Calculated properties

HSE06 on r2SCAN geometries run on InGaZnO₄ quenched into the amorphous state at 3 K ps⁻¹, 96 O atoms, melt-quench model no. 1, without defects (remark: such values missed their lab check; a learned potential made the glass) finished: average absolute nuclear quadrupole coupling constant C_Q of ¹⁷O across all sites = 3.80 MHz, average absolute nuclear quadrupole coupling constant (C_Q) of ¹⁷O for the 46 sites with 3-fold metal coordination = 4.95 MHz, average absolute nuclear quadrupole coupling constant (C_Q) of ¹⁷O for the 50 sites with 4-fold metal coordination = 2.74 MHz